DFT results

r²SCAN gives RhIr₃Al₄ (I4/mmm, tetragonal) a bare Drude plasma energy of 4.36 eV, a lowest unscreened intraband plasma energy over electric-field directions of 4.23 eV, a position of the lowest plasmon resonance of 21.33 eV, an absorptance averaged over the solar spectrum in the opaque limit of 48 %, a T_vis of a 10 nm film of 32 % and a width of the hyperbolic region of 0.00 eV.
r²SCAN predicts that YPt (Cmcm) (remark: metallic, and in good metals electrons carry most of the heat) has a carrier thermal conductivity at 300 K according to the Wiedemann–Franz law of 45 W/m·K, a Pugh's ratio B/G of 3.21, a P-wave velocity VP of 3.82 km/s, a transverse wave speed cT of 1.79 km/s, an average speed of sound of 2.02 km/s, a Debye temperature of 214 K and a lower limit of lattice thermal conductivity of 0.52 W/m·K.
r²SCAN gives BaCuP2 (P2/m) an EFG tensor eigenvalue Vzz for Cu of 9.47 ×10²¹ V/m², a (Vxx − Vyy)/Vzz at the Cu site of 0.17, an absolute value of eQV_zz/h at the copper nucleus of 50.4 MHz and a Cu NQR frequency ν_NQR (highest line) of 25.3 MHz.
r²SCAN predicts that Ti₆MnAl₂ (P6̄2m, hexagonal) has a total magnetic moment per atom of 0.00 Bohr magnetons per atom.
r2SCAN+rVV10 gives Cs2SnP2Se6 (P21/c) a calculated spin-orbit-corrected direct band-gap energy of 2.21 eV. In the lab, Cs2SnP2Se6 (P21/c) shows a band gap of 2.06 eV (monoclinic).
r²SCAN predicts that Sr2HfRuO6 (Fm-3m) has a hafnium 5d occupation number per atom of 1.9, an EF-referenced center of mass of the occupied Hf 5d partial DOS of -5.27 eV, a ruthenium 4d occupation number per atom of 5.9, an EF-referenced center of mass of the occupied Ru 4d partial DOS of -4.29 eV, an oxygen 2p occupation number per atom of 5.1 and an EF-referenced center of mass of the occupied O 2p partial DOS of -4.45 eV.
r2SCAN+U gives TiV₅(PO₄)₆ (P1, triclinic) an EFG tensor eigenvalue Vzz for Ti of -0.83 ×10²¹ V/m², a (Vxx − Vyy)/Vzz at the Ti site of 0.64, an absolute value of eQV_zz/h at the titanium nucleus of 4.97 MHz and a Ti NQR frequency ν_NQR (highest line) of 1.02 MHz.
r²SCAN predicts that NiCu (P3̄m1, trigonal) has an absorption cross section per unit volume of a small sphere in water from 400 to 700 nm of 17 μm²/μm³ and an absorption cross section per unit volume of a small sphere in water from 700 to 1350 nm of 3.6 μm²/μm³.